Task: estimate the r2SCAN + SOC result for K3TaTeSe3 in R3m, no. 160.
Answer: energy separation of the spin-split valence bands 0.00 meV, SOC-induced conduction-band spin splitting 0.00 meV and spin-splitting strength α in the conduction band 0.06 eV Å

Task: estimate the r2SCAN result for Mg4ZnIn7 in P-3m1.
Answer: formation enthalpy -0.1 eV atom⁻¹